Simulation summary

Ru grain boundary on (112̄2) with interstitial hole 1 occupied by C / LDA (CP2K, on a learned potential's structure, grid ry: 600, mesh ang: 28, transmission mesh ang: 130) / area-specific resistance 0.426 fΩ m²